Computed values

[AMSET without the carriers' screening of phonons (r²SCAN's bands fitted to HSE06's, with spin-orbit coupling)] Ba3Al2Sb4 in C2/c, temperature: 900, bands: hse06, carriers: holes, doping: 19: Seebeck coefficient with 10¹⁹ holes per cm³ at 900 K by AMSET = 332 μV/K, peak power factor with holes at 900 K by AMSET = 4.0 μW/(cm K²), peak power factor with holes at 900 K by AMSET along the best axis = 7.1 μW/(cm K²), ratio of the best axis's peak power factor with holes at 900 K by AMSET to the worst axis's at that doping = 3.3, peak figure of merit with holes at 900 K for an assumed lattice = 0.30
[AMSET without the carriers' screening of phonons (r²SCAN's bands fitted to HSE06's, with spin-orbit coupling)] Ga3PTe3 in Cc, temperature: 900, bands: hse06, carriers: holes, doping: 19: Seebeck coefficient with 10¹⁹ holes per cm³ at 900 K by AMSET = 371 μV/K
[AMSET without the carriers' screening of phonons (r²SCAN's bands fitted to HSE06's, with spin-orbit coupling)] YAuTe2 in P3m1, temperature: 900, bands: hse06, carriers: holes, doping: 19: Seebeck coefficient with 10¹⁹ holes per cm³ at 900 K by AMSET = 391 μV/K, peak power factor with holes at 900 K by AMSET = 19.4 μW/(cm K²), peak power factor with holes at 900 K by AMSET along the best axis = 20.0 μW/(cm K²), ratio of the best axis's peak power factor with holes at 900 K by AMSET to the worst axis's at that doping = 1.1, peak figure of merit with holes at 900 K for an assumed lattice = 0.94
[AMSET without the carriers' screening of phonons (r²SCAN's bands fitted to HSE06's, with spin-orbit coupling)] LaNb3S6 in P6322, temperature: 900, bands: hse06, carriers: holes, doping: 19: Seebeck coefficient with 10¹⁹ holes per cm³ at 900 K by AMSET = 445 μV/K, peak power factor with holes at 900 K by AMSET = 19.7 μW/(cm K²), peak power factor with holes at 900 K by AMSET along the best axis = 27.8 μW/(cm K²), ratio of the best axis's peak power factor with holes at 900 K by AMSET to the worst axis's at that doping = 7.6, peak figure of merit with holes at 900 K for an assumed lattice = 0.96
[AMSET without the carriers' screening of phonons (r²SCAN's bands fitted to HSE06's, with spin-orbit coupling)] ZrPtPb in F-43m, temperature: 900, bands: hse06, carriers: holes, doping: 19: Seebeck coefficient with 10¹⁹ holes per cm³ at 900 K by AMSET = 473 μV/K, peak power factor with holes at 900 K by AMSET = 59.0 μW/(cm K²), peak power factor with holes at 900 K by AMSET along the best axis = 59.0 μW/(cm K²), ratio of the best axis's peak power factor with holes at 900 K by AMSET to the worst axis's at that doping = 1.0, peak figure of merit with holes at 900 K for an assumed lattice = 2.09
[AMSET without the carriers' screening of phonons (r²SCAN's bands fitted to HSE06's, with spin-orbit coupling)] carborundum in P-3m1, temperature: 900, bands: hse06, carriers: holes, doping: 19: Seebeck coefficient with 10¹⁹ holes per cm³ at 900 K by AMSET = 440 μV/K, peak power factor with holes at 900 K by AMSET = 12.3 μW/(cm K²), peak power factor with holes at 900 K by AMSET along the best axis = 18.2 μW/(cm K²), ratio of the best axis's peak power factor with holes at 900 K by AMSET to the worst axis's at that doping = 27.7, peak figure of merit with holes at 900 K for an assumed lattice = 0.78
[AMSET without the carriers' screening of phonons (r²SCAN's bands fitted to HSE06's, with spin-orbit coupling)] Ba3BiN in P63/mmc, temperature: 900, bands: hse06, carriers: holes, doping: 19: Seebeck coefficient with 10¹⁹ holes per cm³ at 900 K by AMSET = 338 μV/K, peak power factor with holes at 900 K by AMSET = 4.9 μW/(cm K²), peak power factor with holes at 900 K by AMSET along the best axis = 5.9 μW/(cm K²), ratio of the best axis's peak power factor with holes at 900 K by AMSET to the worst axis's at that doping = 2.0, peak figure of merit with holes at 900 K for an assumed lattice = 0.35
[AMSET without the carriers' screening of phonons (r²SCAN's bands fitted to HSE06's, with spin-orbit coupling)] Au4SiSe4 in I-42m, temperature: 900, bands: hse06, carriers: holes, doping: 19: Seebeck coefficient with 10¹⁹ holes per cm³ at 900 K by AMSET = 503 μV/K